AcBrCrO4 (space group C2/m, monoclinic) | r2SCAN | average partial charge on chromium by Bader partitioning: 2.22 e | average partial charge on actinium by Bader partitioning: 2.37 e | average partial charge on bromine by Bader partitioning: -0.71 e | average partial charge on oxygen by Bader partitioning: -0.97 e
C30H28Cl2N4O2Pt (space group P-1) | r2SCAN+rVV10 | per-atom electron population of the occupied N(2p) states: 3.4 | band center ε_2p − E_VBM of occupied N states: -5.11 eV | per-atom electron population of the occupied H(1s) states: 0.7 | band center ε_1s − E_VBM of occupied H states: -5.91 eV | per-atom electron population of the occupied Pt(5d) states: 8.5 | band center ε_5d − E_VBM of occupied Pt states: -1.74 eV
I2IrTh2 (space group C2/m, monoclinic) | r2SCAN+rVV10 | electric field gradient V_zz at Th: -15.2 ×10²¹ V/m² | Th-site field-gradient asymmetry parameter: 0.37 | magnitude of the Th quadrupole coupling constant: 1143 MHz | highest Th NQR frequency: 334 MHz | electric field gradient V_zz at I: 3.23 ×10²¹ V/m² | I-site field-gradient asymmetry parameter: 0.36
IrO6PdSr2 (space group C2/m, monoclinic) | r2SCAN | shortest Ir–O distance: 1.89 Å | shortest Pd–O distance: 2.00 Å | shortest Sr–O distance: 2.46 Å